Computed values

[BEEF-vdW] Ti3Ni3Ge2Si (space group P-62m), (10-10) surface, 10.7 Å film: DOS near EF (about ±0.2 eV) = 0.858 states/eV per atom
[rev-vdW-DF2] BaMgAuZn intermetallic (space group No. 160), (11-20) surface, film thickness 4.7 Å: DOS near EF (about ±0.2 eV) = 0.631 states/eV per atom
[r2SCAN] Pt4PdCu4 intermetallic (space group No. 139): DOS near EF (about ±0.2 eV) = 0.626 states/eV per atom
[vdW-DF-cx] LuBiO2 (space group R-3m), (11-20) surface, 6.8 Å film: DOS near EF (about ±0.2 eV) = 0.088 states/eV per atom
[PBEsol] V3Rh2Pt intermetallic (space group No. 123), (110) surface, film thickness 3.8 Å: DOS near EF (about ±0.2 eV) = 1.367 states/eV per atom
[r2SCAN] Y3Pd3Ag2 intermetallic (space group No. 193), (10-11) surface, film thickness 4.4 Å: DOS near EF (about ±0.2 eV) = 0.551 states/eV per atom
[r2SCAN] TiZnGa intermetallic (space group No. 187): DOS near EF (about ±0.2 eV) = 0.394 states/eV per atom, average vF = 3.735 10⁵ m/s
[optB88-vdW] Ti2WAl (space group P4/mmm), (110) surface, 11.4 Å film: DOS near EF (about ±0.2 eV) = 0.927 states/eV per atom
[r2SCAN] Rh2NiAl4 intermetallic (space group No. 166), (0001) surface, film thickness 6.7 Å: DOS near EF (about ±0.2 eV) = 0.446 states/eV per atom
[r2SCAN] PtSbSe(11-20) surface (space group No. 156), film thickness 7.8 Å: DOS near EF (about ±0.2 eV) = 0.277 states/eV per atom
[GAM] titanium tantalum zinc carbide (TiTaZnC) (space group No. 160), (11-20) surface, film thickness 9.2 Å: DOS near EF (about ±0.2 eV) = 0.617 states/eV per atom
[optPBE-vdW] iron arsenide (FeAs4) (space group No. 12), (001) surface, film thickness 13.9 Å: DOS near EF (about ±0.2 eV) = 0.485 states/eV per atom
[PBEsol] Ti2V2Ir intermetallic (space group No. 139), (101) surface, film thickness 11.9 Å: DOS near EF (about ±0.2 eV) = 1.000 states/eV per atom
[HISS] CoPdNi2 (space group I-4m2) (remark: doubtful: the cells may be in different spin or electronic states, so their differences needn't come from the stated change): DOS near EF (about ±0.2 eV) = 0.307 states/eV per atom, electron spin polarization in an energy window around EF = -41.78 %, maximum spin magnetic moment on a single atom = 2.404 μB
[BEEF-vdW] Sc3FeGa3Sn2 (space group P-62m): DOS near EF (about ±0.2 eV) = 0.324 states/eV per atom
[r2SCAN] CaAu2Zn5 intermetallic (space group No. 71): DOS near EF (about ±0.2 eV) = 0.363 states/eV per atom
[vdW-DF3-opt1] Cr2Mn intermetallic (space group No. 164), (0001) surface, film thickness 12.2 Å (remark: doubtful): DOS near EF (about ±0.2 eV) = 1.358 states/eV per atom
[EV93] lanthanum rhodium arsenide (La2RhAs2) (space group No. 194), (11-20) surface, film thickness 8.5 Å: DOS near EF (about ±0.2 eV) = 0.698 states/eV per atom
[PBEsol] CaSn2 intermetallic, (10-10) slab, ~12 Å thick, outermost Sn replaced by Pb: DOS near EF (about ±0.2 eV) = 0.392 states/eV per atom
[PBEsol] InSnBi intermetallic, (100) slab, ~9 Å thick, outermost In replaced by Tl: DOS near EF (about ±0.2 eV) = 0.547 states/eV per atom
[PBEsol] Ti4In (space group Immm), (010) surface, 5.8 Å film: DOS near EF (about ±0.2 eV) = 1.795 states/eV per atom
[PBEsol] Te (tellurium) (space group No. 221), (311) surface, film thickness 10.5 Å: DOS near EF (about ±0.2 eV) = 0.496 states/eV per atom
[r2SCAN] Ba3Ga2 intermetallic (space group No. 15), (110) surface, film thickness 6.1 Å: DOS near EF (about ±0.2 eV) = 0.911 states/eV per atom
[LDA] Sc2C (space group P-3m1), (10-10) surface, 11.4 Å film: DOS near EF (about ±0.2 eV) = 1.086 states/eV per atom